First-principles data

Q: What does PBEsol give for B19 Mg0.5Cd0.5 (remark: doubtful)?
A: The mean magnitude of the group velocity on the Fermi surface is 9.025 10⁵ m/s.

Task: estimate the PBE result for the (11-20) surface of trigonal AlGaInAs3 in P3m1, no. 156 (d_slab = 4.2 Å).
Answer: surface energy σ 0.42 J m-2

Q: What does PBE+D3 give for the (0001) surface of phenacite-type germanium nitride (d_slab = 7.8 Å) (remark: doubtful: it includes the strain energy of another functional's geometry)?
A: The surface energy σ is 2.14 J m-2.

Q: What does rev-vdW-DF2 give for WMo3Te8 in Pmm2 (remark: doubtful)?
A: The CBM effective mass is 0.48 m_e.

Task: estimate the PW91 result for substitutional S on the N site (site 4 of 5) in monoclinic ordered Sc0.4In0.4Ga0.2N in Cm, no. 8 (substituted fraction x = 1/15) (remark: doubtful: it includes the strain energy of another functional's geometry).
Answer: substitutional energy 1.33 eV

Task: estimate the PBE result for orthorhombic NbTiSi4 in Amm2, no. 38.
Answer: N(E) within ~0.4 eV of EF 0.414 states/eV per atom

Q: What does PW91 give for a neutral S vacancy defect in a sheet of niobium disulfide (36-atom host supercell, S-rich regime)?
A: The ΔEf is 1.81 eV.

Task: estimate the PBE result for a 2D slab of indium monosulfide.
Answer: IP 6.38 eV

Q: What does PBEsol give for the (010) surface of orthorhombic ordered W0.5Mo0.5O2 in Cmmm, no. 65 (d_slab = 3.5 Å)?
A: The mean nearest-neighbour (NN) spacing is 1.949 Å, the slab thickness d between the centres of the outermost atoms is 2.709 Å and the closest atom–atom distance is 1.908 Å.

Task: estimate the PBE+D3(BJ) result for trigonal Sn3SSe5 in P3m1, no. 156.
Answer: length of lattice vector a 3.812 Å and lattice parameter c 17.93 Å

Task: estimate the PBEsol result for the (11-20) surface of trigonal WTaC in P3m1, no. 156 (d_slab = 6.1 Å).
Answer: calculated Eg 0.00 eV

Task: estimate the PBE result for the (100) surface of orthorhombic Al2W in Cmmm, no. 65 (d_slab = 7.3 Å).
Answer: N(E) within ~0.2 eV of EF 0.756 states/eV per atom